formula	symmetry	case	theory	remark	result
UPt3	P63/mmc	(0001) surface, 7.4 Å film	PET-OMat-S (machine-learned potential)	-	surface energy 1.20 J/m2
CoAlCl6	#5	nanosheet, 1 layer	HSE06	-	ionization potential 8.57 eV
RuIr2NiAl4	P4mm	(110) surface, 10.5 Å film	r²SCAN	-	work function 4.95 eV
VNbMo2O10	#99	neutral O-site vacancy (next to 1 Mo and 1 Nb), 28-atom cell	LDA	-	density of states within about 0.4 eV of the Fermi level 0.271 states/eV per atom; spin polarisation near the Fermi level 1.24 %; net spin moment of the cell 0.232 μB; largest spin moment on one atom 0.118 μB
Co2AgAl4	#166	(11-20)-oriented surface, 7.0 Å film	EAM (force field)	-	surface energy 1.28 J/m2
GaAl2P2Sb	#8	(010)-oriented surface, 8.0 Å film	HSE12s+SOC	-	ionization potential 5.79 eV
Cs2AgGaCl6	#225	-	vdW-DF3-opt2	-	calculated band gap 0.98 eV
Cs2PdSeTe	#8	Bi on the Te site, 1 in 7	HSE06	-	calculated widest gap near the Fermi level 0.713 eV; calculated gap between filled and empty levels 0.713 eV; net spin moment of the cell 1 μB; largest spin moment on one atom 0.281 μB
Co4NiSi10	#139	Mn on the Co site (site 1 of 2), 12.5% Mn	r²SCAN	doubtful	net spin moment of the cell 1.927 μB; largest spin moment on one atom 1.804 μB
LaNi4Si2	#140	(101)-oriented surface, 7.7 Å film	LDA	doubtful: it includes the strain energy of another functional's geometry	surface energy 1.99 J/m2
Cs2AuH5	#107	-	HSEsol	-	calculated smallest direct gap 2.261 eV; hole mass (harmonic mean over directions) 1.385 m_e
ZrMoZn4	#216	-	TM	-	density of states within about 0.4 eV of the Fermi level 0.651 states/eV per atom